Simulation summary

When gamma-CuBr (F-43m) is calculated with GFN1-xTB (tight binding), the m_e* is 0.32 m_e. Experiment gives it an electron mass of 0.2 m_e (zincblende).
When Al1 B1 P2 (Pm, monoclinic) (ε_[001] = -0.5%, uniaxial) is calculated with DFT (PBE) (remark: doubtful), the m_e* is 0.38 m_e.
When B1 Ga1 N2 (Pmm2, orthorhombic) is calculated with rev-vdW-DF2, the m_e* is 0.47 m_e.
When Ge8SSe4Te3 (Pm) (+4.5% uniaxial strain along [010], other dimensions held) is calculated with DFT-LDA, the m_e* is 0.36 m_e.
We ran mBJ on rock-salt LiCl (Fm3̄m, cubic) (pressurized to 12 GPa) and found that its m_e* is 0.46 m_e.
When Au1 O2 Rb3 (R3̄c, rhombohedral) is calculated with DFT (PBE), the m_e* is 1.06 m_e.
When Mn2SeSO8 (Amm2) is calculated with DFT (PBEsol), the m_e* is 1.25 m_e.
When GaAlAs2 (Cm) (+1.6% biaxial strain in the (100) plane, other dimensions held) is calculated with DFT (PBEsol) (remark: doubtful), the m_e* is 0.09 m_e.
When ZnSiO3 (Imm2) (-2.4% biaxial strain in the (100) plane) is calculated with DFT (PBEsol), the m_e* is 0.35 m_e.
We ran DFT (PBEsol) on Ge1 O8 Si1 Zn4 (I4̄, tetragonal) (ε_[100] = +4.5%, uniaxial) and found that its m_e* is 0.28 m_e.
When Al4PAs2Sb (Pm) is calculated with DFT-LDA (remark: doubtful), the m_e* is 0.28 m_e.
When O5 Sb1 Ta1 (C2/m, monoclinic) is calculated with PBE+U, the m_e* is 0.40 m_e.